First-principles data

compound & case & method & remark & ¹¹⁵In isotropic hyperfine coupling constant [MHz] & principal hyperfine parameter A$_{ii}$ of ¹¹⁵In (smallest in magnitude) [MHz] & ¹¹⁵In A-tensor principal value (middle by absolute value) [MHz] & ¹¹⁵In hyperfine coupling tensor principal component (largest in magnitude) [MHz] \\
\hline
low-density a-InGaZnO$_{4}$ (ρ = 4.75 g/cm³) & In atom (neighbours O at 2.06, 2.14, 2.14, 2.17 and 2.26 Å; nearest metal Zn at 3.20 Å; 5.04 Å from the defect) at an O vacancy (charge +1; the missing O was bonded to 1 In, 1 Ga and 1 Zn; nearest metals In at 1.7 Å, Zn at 1.9 Å, Ga at 2.7 Å, Zn at 2.9 Å and Zn at 3.6 Å) & LAK on r2SCAN geometries & not checked against measurements; a learned potential made the glass; the isotropic part lacks core polarization; this form is never the stable one in HSE06 & 133 & 130 & 130 & 139 \\